Crystal, Symmetry, Theory, Remark, Formation energy per atom [eV atom⁻¹]
H3O6P2Rb, "P-1, triclinic", mBEEF, doubtful: it includes the strain energy of another functional's geometry, -1.90
TaNb2C2, R-3m, DFT-HSE06, doubtful: it includes the strain energy of another functional's geometry, -0.73